{"formula": "amorphous SiO2 surface bearing 4.1 OH groups per nm²", "case": "reaction O-H* + MoOF4 → O-MoOF3* + HF at a full inhibitor layer of (dimethylamino)trimethylsilane (bound by SiMe3(NMe2) + H* → SiC3H9* + C2H7N; 2.8 per nm²), less one molecule per cell,, 1.45 nm² cell", "xc": "r2SCAN+rVV10", "remark": "one patch of a glass that a learned potential made; the slab has a lower form", "atoms-in-molecules (AIM) charge of the reacting O atom at the transition state [e]": -1.43, "atoms-in-molecules (AIM) charge of the reacting H atom at the transition state [e]": 0.69, "atoms-in-molecules (AIM) charge of the reacting Mo atom at the transition state [e]": 3.01, "atoms-in-molecules (AIM) charge of the reacting F atom at the transition state [e]": -0.73}